Simulation summary

Within transition-state theory on rev-vdW-DF2//r2SCAN+rVV10, the etch step *Si + *NH2 + HBr(g) → *Si-Br + NH3(g) (HBr turning NH2 into NH3; once the site has reacted with 2 HBr) on bare β-Si3N4(0001) (1.50 nm² cell) (remark: not checked against measurements; the surface is metastable, as it has a lower form) is found to have a log10 of the rate of crossing the barrier in s⁻¹ (from the gas at 1 Torr, per free site, 250 °C) of 4.0, a log10 of the rate of crossing the barrier in s⁻¹ (from the gas at 1 Torr, per free site, 600 °C) of 3.6, a log10 of the rate constant of crossing the barrier in s⁻¹ (from the adsorbed state, 25 °C) of 2.3, a log10 of the rate constant of crossing the barrier in s⁻¹ (from the adsorbed state, 250 °C) of 6.9 and a log10 of the rate constant of crossing the barrier in s⁻¹ (from the adsorbed state, 600 °C) of 9.4.
Within transition-state theory on HSE06-D3(BJ)//r2SCAN+rVV10, the ligand transfer F* + SiHCl(CH3)2 → H* + SiFCl(CH3)2, which hands H to a top In atom (originally bonded to 6 F) on InF₃ (011̄2) (simulation cell with a 1.17 nm² cross-section parallel to the surface) (remark: r2SCAN+rVV10 missed its lab check on barriers; other bonds change too; the products lie above the transition state) is found to have a log10 of the rate of crossing the barrier in s⁻¹ (from the gas at 1 Torr, per free site, 150 °C) of 3.2, a log10 of the rate of crossing the barrier in s⁻¹ (from the gas at 1 Torr, per free site, 250 °C) of 2.7 and a log10 of the rate of crossing the barrier in s⁻¹ (from the gas at 1 Torr, per free site, 350 °C) of 2.3.
The reaction O-SiH2(NEt2)* + H2O → O-SiH2(OH)* + HNEt2 (co-reactant's ligand exchange; following O-H* + SiH2(NEt2)2 → O-SiH2(NEt2)* + HNEt2; the grafted Si is bonded to one O of the surface) on hydroxylated m-HfO₂(1̄11) with 2.3 terminal and 2.3 bridging OH groups per nm² (cell cross-section 1.31 nm² parallel to the surface) was studied in transition-state theory on HSE06-D3(BJ)//r2SCAN+rVV10 (remark: r2SCAN+rVV10 missed its lab check on barriers; a higher saddle may lie on the way; the barrier may be largely the molecule's release from another site), where its log10 of the rate of crossing the barrier in s⁻¹ (from the gas at 1 Torr, per free site, 300 °C) equals 3.9, its log10 of the rate of crossing the barrier in s⁻¹ (from the gas at 1 Torr, per free site, 400 °C) equals 3.6, its log10 of the rate constant of crossing the barrier in s⁻¹ (from the adsorbed state, 100 °C) equals -0.8, its log10 of the rate constant of crossing the barrier in s⁻¹ (from the adsorbed state, 200 °C) equals 2.2, its log10 of the rate constant of crossing the barrier in s⁻¹ (from the adsorbed state, 300 °C) equals 4.1 and its log10 of the rate constant of crossing the barrier in s⁻¹ (from the adsorbed state, 400 °C) equals 5.5.
The etch step *Ga + *OH + HBr(g) → *Ga-Br + H2O(g) (HBr turning OH into H2O; once the site has reacted with 1 HBr) on bare β-Ga2O3(010) (1.37 nm² cell) was studied in transition-state theory on RPBE//r2SCAN+rVV10 (remark: not checked against measurements; a barrierless path may exist; the barrier may be largely the molecule's release from another site; the surface is metastable, as it has a lower form), where its log10 of the rate of crossing the barrier in s⁻¹ (from the gas at 1 Torr, per free site, 25 °C) equals -3.4, its log10 of the rate of crossing the barrier in s⁻¹ (from the gas at 1 Torr, per free site, 250 °C) equals -0.9 and its log10 of the rate of crossing the barrier in s⁻¹ (from the gas at 1 Torr, per free site, 600 °C) equals 0.6.